double perovskite Ca$_2$LaTaO$_6$ was studied in MACE-MPA-0+D3(BJ) (machine-learned potential), where its isotropic shear modulus μ (Hill approximation) equals 58.62 GPa, its Young's modulus (Voigt–Reuss–Hill average) equals 153.2 GPa, its Poisson's ratio from the Hill-averaged bulk and shear moduli equals 0.307, its polycrystalline longitudinal sound velocity equals 5.981 km/s, its polycrystalline transverse sound velocity equals 3.158 km/s and its Debye temperature from elastic constants equals 436.0 K.
Ga$_2$CS (P$\bar{4}$m2, no. 115) was studied in DFT-PBEsol, where its isotropic shear modulus μ (Hill approximation) equals 66.23 GPa, its Young's modulus (Voigt–Reuss–Hill average) equals 166.2 GPa, its elastic constant C$_{11}$ equals 235.1 GPa, its elastic constant C$_{12}$ equals 27.14 GPa and its elastic constant C$_{13}$ equals 76.59 GPa.
Nb3TiC2Sn2 (P3m1) was studied in DFT-PBEsol, where its isotropic shear modulus μ (Hill approximation) equals 78.92 GPa, its Young's modulus (Voigt–Reuss–Hill average) equals 202.7 GPa, its elastic constant C$_{11}$ equals 236.2 GPa, its elastic constant C$_{12}$ equals 70.73 GPa, its elastic constant C$_{13}$ equals 142.1 GPa and its elastic constant C$_{33}$ equals 259.5 GPa.
ZnCuSb2 (Amm2) was studied in PET-OMat-S (machine-learned potential), where its isotropic shear modulus μ (Hill approximation) equals 21.09 GPa, its Young's modulus (Voigt–Reuss–Hill average) equals 55.06 GPa, its Poisson's ratio from the Hill-averaged bulk and shear moduli equals 0.305, its polycrystalline longitudinal sound velocity equals 3.329 km/s, its polycrystalline transverse sound velocity equals 1.762 km/s and its Debye temperature from elastic constants equals 206.9 K.
YCu$_3$Ga$_2$ (Cmmm, no. 65) was studied in PET-MAD-S 1.6 (machine-learned potential), where its isotropic shear modulus μ (Hill approximation) equals 62.27 GPa, its Young's modulus (Voigt–Reuss–Hill average) equals 156.1 GPa, its Poisson's ratio from the Hill-averaged bulk and shear moduli equals 0.253, its polycrystalline longitudinal sound velocity equals 5.007 km/s, its polycrystalline transverse sound velocity equals 2.879 km/s and its Debye temperature from elastic constants equals 382.3 K.
W$_2$IrCo (P4/mmm, no. 123) was studied in PET-OMat-S (machine-learned potential), where its isotropic shear modulus μ (Hill approximation) equals 138.7 GPa, its Young's modulus (Voigt–Reuss–Hill average) equals 360.1 GPa, its elastic constant C$_{11}$ equals 570.9 GPa, its elastic constant C$_{12}$ equals 108.9 GPa, its elastic constant C$_{13}$ equals 217.5 GPa and its elastic constant C$_{33}$ equals 444.6 GPa.
Within Stillinger-Weber (force field), ZnHg$_4$Se$_4$Te (I$\bar{4}$m2, no. 119) is found to have an isotropic shear modulus μ (Hill approximation) of 17.60 GPa, a Young's modulus (Voigt–Reuss–Hill average) of 47.33 GPa, an elastic constant C$_{11}$ of 74.69 GPa, an elastic constant C$_{12}$ of 34.26 GPa, an elastic constant C$_{13}$ of 42.18 GPa and an elastic constant C$_{33}$ of 70.87 GPa.
Ni5Al4Si (P4/mmm) was studied in SevenNet-0 (machine-learned potential), where its isotropic shear modulus μ (Hill approximation) equals 33.00 GPa, its Young's modulus (Voigt–Reuss–Hill average) equals 93.35 GPa, its elastic constant C$_{11}$ equals 201.1 GPa, its elastic constant C$_{12}$ equals 182.2 GPa, its elastic constant C$_{13}$ equals 172.5 GPa and its elastic constant C$_{33}$ equals 185.8 GPa.
Within MACE-MPA-0 (machine-learned potential), TaAg$_2$Cu$_3$ (P4mm, no. 99) is found to have an isotropic shear modulus μ (Hill approximation) of 36.55 GPa, a Young's modulus (Voigt–Reuss–Hill average) of 99.04 GPa, an elastic constant C$_{11}$ of 165.1 GPa, an elastic constant C$_{12}$ of 77.80 GPa, an elastic constant C$_{13}$ of 102.5 GPa and an elastic constant C$_{33}$ of 128.8 GPa.
Within DFT (r2SCAN), AgAuAlAsS$_4$ (P1, no. 1) is found to have an isotropic shear modulus μ (Hill approximation) of 15.62 GPa, a Young's modulus (Voigt–Reuss–Hill average) of 40.96 GPa, a maximum zone-centre phonon frequency ω$_{max}$ of the modelled cell of 502.0 cm⁻¹, a Poisson's ratio from the Hill-averaged bulk and shear moduli of 0.311, a polycrystalline longitudinal sound velocity of 3.384 km/s and a polycrystalline transverse sound velocity of 1.773 km/s.
In$_4$Bi$_3$SbS$_4$ (P1, no. 1) was studied in rVV10, where its isotropic shear modulus μ (Hill approximation) equals 8.73 GPa, its Young's modulus (Voigt–Reuss–Hill average) equals 22.67 GPa, its maximum zone-centre phonon frequency ω$_{max}$ of the modelled cell equals 250.8 cm⁻¹, its energy of mixing ΔE$_{mix}$ (reference states: InSbS and InBiS, both in space group C2/m) equals 0.191 meV per atom and its Poisson's ratio from the Hill-averaged bulk and shear moduli equals 0.298.
CuAgSn$_2$N$_2$O$_2$ (Pm, no. 6) was studied in MACE-MPA-0 (machine-learned potential), where its isotropic shear modulus μ (Hill approximation) equals 21.99 GPa, its Young's modulus (Voigt–Reuss–Hill average) equals 56.97 GPa, its Poisson's ratio from the Hill-averaged bulk and shear moduli equals 0.295, its polycrystalline longitudinal sound velocity equals 3.746 km/s, its polycrystalline transverse sound velocity equals 2.018 km/s and its Debye temperature from elastic constants equals 255.8 K.
RuCuAl$_2$ (Cmme, no. 67) was studied in PET-OMat-S (machine-learned potential), where its isotropic shear modulus μ (Hill approximation) equals 57.05 GPa, its Young's modulus (Voigt–Reuss–Hill average) equals 152.8 GPa, its Poisson's ratio from the Hill-averaged bulk and shear moduli equals 0.340, its polycrystalline longitudinal sound velocity equals 5.911 km/s, its polycrystalline transverse sound velocity equals 2.913 km/s and its Debye temperature from elastic constants equals 408.9 K.
Within DFT (r2SCAN), In$_3$Al$_2$N$_5$ (I$\bar{4}$m2, no. 119) is found to have an isotropic shear modulus μ (Hill approximation) of 75.59 GPa, a Young's modulus (Voigt–Reuss–Hill average) of 196.8 GPa, an elastic constant C$_{11}$ of 293.5 GPa, an elastic constant C$_{12}$ of 67.42 GPa and an elastic constant C$_{13}$ of 137.9 GPa.
Within PET-OMat-S (machine-learned potential), Cu2CdSiS2Te2 (Fmm2) is found to have an isotropic shear modulus μ (Hill approximation) of 22.24 GPa, a Young's modulus (Voigt–Reuss–Hill average) of 58.83 GPa, a Poisson's ratio from the Hill-averaged bulk and shear moduli of 0.323, a polycrystalline longitudinal sound velocity of 4.077 km/s, a polycrystalline transverse sound velocity of 2.087 km/s and a Debye temperature from elastic constants of 241.8 K.
Within MACE-MPA-0 (machine-learned potential), MgSn2Te3 (P-3m1) is found to have an isotropic shear modulus μ (Hill approximation) of 21.23 GPa, a Young's modulus (Voigt–Reuss–Hill average) of 54.15 GPa, an elastic constant C$_{11}$ of 64.23 GPa, an elastic constant C$_{12}$ of 23.30 GPa, an elastic constant C$_{13}$ of 30.63 GPa and an elastic constant C$_{33}$ of 64.85 GPa.
Li$_2$Mg$_2$InGaO$_6$ (C2, no. 5) was studied in SevenNet-l3i5 (machine-learned potential), where its isotropic shear modulus μ (Hill approximation) equals 82.46 GPa, its Young's modulus (Voigt–Reuss–Hill average) equals 205.1 GPa, its maximum zone-centre phonon frequency ω$_{max}$ of the modelled cell equals 577.8 cm⁻¹, its energy of mixing ΔE$_{mix}$ (reference states: LiMgInO$_3$ and LiMgGaO$_3$, both in space group Imm2) equals 6.818 meV per atom, its Poisson's ratio from the Hill-averaged bulk and shear moduli equals 0.244 and its polycrystalline longitudinal sound velocity equals 7.115 km/s.
CsRb3Br8 (Cm) was studied in PET-OMat-S+D3(BJ) (machine-learned potential), where its isotropic shear modulus μ (Hill approximation) equals 3.09 GPa, its Young's modulus (Voigt–Reuss–Hill average) equals 8.47 GPa, its maximum zone-centre phonon frequency ω$_{max}$ of the modelled cell equals 213.4 cm⁻¹, its energy of mixing ΔE$_{mix}$ (reference states: CsBr$_2$ and RbBr$_2$, both in space group C2/m) equals 2.630 meV per atom, its Poisson's ratio from the Hill-averaged bulk and shear moduli equals 0.371 and its polycrystalline longitudinal sound velocity equals 2.116 km/s.
Within PET-MAD-S 1.6 (machine-learned potential), SrLaCuIn (F$\bar{4}$3m, no. 216) is found to have an isotropic shear modulus μ (Hill approximation) of 16.44 GPa, a Young's modulus (Voigt–Reuss–Hill average) of 43.42 GPa, an elastic constant C$_{11}$ of 58.05 GPa, an elastic constant C$_{12}$ of 31.42 GPa, an elastic constant C$_{44}$ of 18.93 GPa and a Poisson's ratio from the Hill-averaged bulk and shear moduli of 0.320.
Mg8SeSTe6 (Pm) was studied in PET-OMat-S (machine-learned potential), where its isotropic shear modulus μ (Hill approximation) equals 13.38 GPa, its Young's modulus (Voigt–Reuss–Hill average) equals 35.74 GPa, its maximum zone-centre phonon frequency ω$_{max}$ of the modelled cell equals 302.9 cm⁻¹, its energy of mixing ΔE$_{mix}$ (reference states: Mg$_4$STe$_3$ and Mg$_4$SeTe$_3$, both in space group Pmn21) equals 0.820 meV per atom, its Poisson's ratio from the Hill-averaged bulk and shear moduli equals 0.336 and its polycrystalline longitudinal sound velocity equals 3.937 km/s.
Within DFT-PBEsol, NaLaHfSnO$_6$ (R3, no. 146) is found to have an isotropic shear modulus μ (Hill approximation) of 66.35 GPa, a Young's modulus (Voigt–Reuss–Hill average) of 173.2 GPa, an elastic constant C$_{11}$ of 273.1 GPa, an elastic constant C$_{12}$ of 121.3 GPa, an elastic constant C$_{13}$ of 91.86 GPa and an elastic constant C$_{33}$ of 201.6 GPa.
Within PET-OMAD-S (machine-learned potential), HfNb$_3$P$_2$ (I4mm, no. 107) is found to have an isotropic shear modulus μ (Hill approximation) of 38.90 GPa, a Young's modulus (Voigt–Reuss–Hill average) of 108.9 GPa, an elastic constant C$_{11}$ of 201.8 GPa, an elastic constant C$_{12}$ of 201.4 GPa, an elastic constant C$_{13}$ of 120.5 GPa and an elastic constant C$_{33}$ of 358.6 GPa.
Within DFT-PBEsol, MgZrF$_6$ (magnesium fluorozirconate) (Fm$\bar{3}$m, no. 225) is found to have an isotropic shear modulus μ (Hill approximation) of 36.98 GPa, a Young's modulus (Voigt–Reuss–Hill average) of 95.67 GPa, an elastic constant C$_{11}$ of 190.2 GPa, an elastic constant C$_{12}$ of 20.75 GPa and an elastic constant C$_{44}$ of 19.61 GPa.
Within MACE-MPA-0 (machine-learned potential), Ru$_4$NiAu (P4/mmm, no. 123) is found to have an isotropic shear modulus μ (Hill approximation) of 92.96 GPa, a Young's modulus (Voigt–Reuss–Hill average) of 240.1 GPa, an elastic constant C$_{11}$ of 365.6 GPa, an elastic constant C$_{12}$ of 88.48 GPa, an elastic constant C$_{13}$ of 143.2 GPa and an elastic constant C$_{33}$ of 255.0 GPa.
ZrPd$_3$Si$_2$ (P6/mmm, no. 191) was studied in PET-OMat-S (machine-learned potential), where its isotropic shear modulus μ (Hill approximation) equals 35.61 GPa, its Young's modulus (Voigt–Reuss–Hill average) equals 99.05 GPa, its elastic constant C$_{11}$ equals 173.8 GPa, its elastic constant C$_{12}$ equals 127.7 GPa, its elastic constant C$_{13}$ equals 131.4 GPa and its elastic constant C$_{33}$ equals 254.0 GPa.
CsRb$_2$TlCl$_6$ (R3, no. 146) was studied in SG4, where its isotropic shear modulus μ (Hill approximation) equals 4.47 GPa, its Young's modulus (Voigt–Reuss–Hill average) equals 11.99 GPa, its elastic constant C$_{11}$ equals 21.22 GPa, its elastic constant C$_{12}$ equals 12.58 GPa and its elastic constant C$_{13}$ equals 9.55 GPa.
Pt$_2$AuCu$_3$ (P4/mmm, no. 123) was studied in DFT-PBEsol, where its isotropic shear modulus μ (Hill approximation) equals 44.50 GPa, its Young's modulus (Voigt–Reuss–Hill average) equals 124.6 GPa, its elastic constant C$_{11}$ equals 213.1 GPa, its elastic constant C$_{12}$ equals 205.8 GPa, its elastic constant C$_{13}$ equals 197.9 GPa and its elastic constant C$_{33}$ equals 234.5 GPa.
Cd$_2$Hg$_4$STe$_5$ (P3m1, no. 156) was studied in Stillinger-Weber (force field), where its isotropic shear modulus μ (Hill approximation) equals 17.35 GPa, its Young's modulus (Voigt–Reuss–Hill average) equals 46.20 GPa, its elastic constant C$_{11}$ equals 71.72 GPa, its elastic constant C$_{12}$ equals 34.77 GPa, its elastic constant C$_{13}$ equals 31.15 GPa and its elastic constant C$_{33}$ equals 73.18 GPa.
BeSnPAs (I2$_1$2$_1$2$_1$, no. 24) was studied in PET-MAD-S 1.6 (machine-learned potential), where its isotropic shear modulus μ (Hill approximation) equals 45.33 GPa, its Young's modulus (Voigt–Reuss–Hill average) equals 111.4 GPa, its Poisson's ratio from the Hill-averaged bulk and shear moduli equals 0.229, its polycrystalline longitudinal sound velocity equals 5.295 km/s, its polycrystalline transverse sound velocity equals 3.139 km/s and its Debye temperature from elastic constants equals 374.7 K.
Hf$_4$CB$_3$ (Pm$\bar{3}$m, no. 221) was studied in SevenNet-l3i5 (machine-learned potential), where its isotropic shear modulus μ (Hill approximation) equals 117.8 GPa, its Young's modulus (Voigt–Reuss–Hill average) equals 295.1 GPa, its elastic constant C$_{11}$ equals 494.7 GPa, its elastic constant C$_{12}$ equals 50.07 GPa, its elastic constant C$_{44}$ equals 74.83 GPa and its Poisson's ratio from the Hill-averaged bulk and shear moduli equals 0.252.
Within DFT (LDA), InGa$_3$As$_3$Sb (P3m1, no. 156) is found to have an isotropic shear modulus μ (Hill approximation) of 34.05 GPa, a Young's modulus (Voigt–Reuss–Hill average) of 86.65 GPa, an elastic constant C$_{11}$ of 110.5 GPa, an elastic constant C$_{12}$ of 45.33 GPa, an elastic constant C$_{13}$ of 30.56 GPa and an elastic constant C$_{33}$ of 137.4 GPa.
LiAgAl$_2$Se$_4$ (I$\bar{4}$2m, no. 121) was studied in DFT-PBEsol, where its isotropic shear modulus μ (Hill approximation) equals 17.71 GPa, its Young's modulus (Voigt–Reuss–Hill average) equals 47.56 GPa, its elastic constant C$_{11}$ equals 65.85 GPa, its elastic constant C$_{12}$ equals 48.84 GPa and its elastic constant C$_{13}$ equals 39.22 GPa.